{"compound": "orthorhombic La3Cu4Ge4", "space_group": "Immm", "method": "DFT (r2SCAN)", "E_form [eV per atom]": -0.7}